Simulation summary

PBEsol predicts that Ge3Sn2SiN8 [Pm] (+3% uniaxial strain along [100], other dimensions held) has an applied uniaxial stress (σ > 0 for tension) of 6.694 GPa.

PBEsol gives MgTiCo6C2 [P4/mmm] (+2% uniaxial strain along [100], other dimensions held) an applied uniaxial stress (σ > 0 for tension) of 8.377 GPa.

PBEsol gives monoclinic ZrO2 [P21/c, #14] (uniaxial ε_[010] = +2%, ε_⊥ = 0) an applied uniaxial stress (σ > 0 for tension) of 7.526 GPa.

PBEsol gives In3CuAs2Se2 [P-4m2, #115] (uniaxial strain ε = +1.5% along [110]) (remark: doubtful) an applied uniaxial stress (σ > 0 for tension) of 0.588 GPa.

PBEsol predicts that Ga2Mo2HfSc [Amm2, #38] (uniaxial ε_[010] = +3%, ε_⊥ = 0) has an applied uniaxial stress (σ > 0 for tension) of 6.261 GPa.

PBE gives Ta2O5 [Cmmm, #65] (uniaxial strain ε = +1.5% along [001]) an applied uniaxial stress (σ > 0 for tension) of 9.590 GPa.

PBEsol predicts that Ge3Si3N8 [R3, #146] (uniaxial ε_[0001] = -3.6%, ε_⊥ = 0) has an applied uniaxial stress (σ > 0 for tension) of -18.08 GPa.

PBEsol predicts that Co7Mn [P4/mmm, #123] (uniaxial strain ε = +4.5% along [100]) has an applied uniaxial stress (σ > 0 for tension) of 7.946 GPa.

PBEsol predicts that CuNi6Co [P4/mmm, #123] (uniaxial strain ε = +1.6% along [001]) (remark: doubtful) has an applied uniaxial stress (σ > 0 for tension) of 2.970 GPa.

PBE predicts that Sn4AuPdSb4 [C222, #21] (uniaxial strain ε = +1.2% along [010]) has an applied uniaxial stress (σ > 0 for tension) of 0.739 GPa.

PBE predicts that GeSi2O6 [C222, #21] (uniaxial ε_[001] = +1.6%, ε_⊥ = 0) has an applied uniaxial stress (σ > 0 for tension) of 2.607 GPa.

PBE+D3(BJ) gives BiSbTe3 [P2/m] (+2% uniaxial strain along [010]) an applied uniaxial stress (σ > 0 for tension) of 1.007 GPa.

SCAN predicts that ReO3-type AlF3 (uniaxial strain ε = +3% along [001]) has an applied uniaxial stress (σ > 0 for tension) of 8.712 GPa.

rev-vdW-DF2 gives Ge2TeSe [Pmc21, #26] (uniaxial strain ε = -3.6% along [100]) an applied uniaxial stress (σ > 0 for tension) of -1.591 GPa.

PBEsol predicts that TiSi3O8 [P3m1] (+2.4% uniaxial strain along [1-100], other dimensions held) has an applied uniaxial stress (σ > 0 for tension) of 4.227 GPa.

PBEsol gives Cu4Cl3Br [P3m1] (+2.4% uniaxial strain along [1-100]) (remark: doubtful) an applied uniaxial stress (σ > 0 for tension) of 0.762 GPa.